crystal; symmetry; system; theory; remark; net spin moment of the cell [μB]; largest spin moment on one atom [μB]
Li2 Mn1 Se4 Sn1; I-4, tetragonal; Sb_Mn, 1 in every 4 substituted; r²SCAN+rVV10; doubtful: the moment doesn't fit the electron count, so bands are partly filled on this k-mesh; 4.357; 4.426
zircon-type ZrSiO4; -; Sb_Zr, 1 in every 8 substituted; rVV10+U; -; 0.999; 0.315
magnesium acetylide (MgC2); P42/mnm, tetragonal; Co_Mg, 1 in every 16 substituted; DFT-PBEsol; -; 1; 0.948
K1 O4 S1; P-1, triclinic; Vac_K⁰, 24-atom simulation cell; DFT (LDA); -; 1; 0.276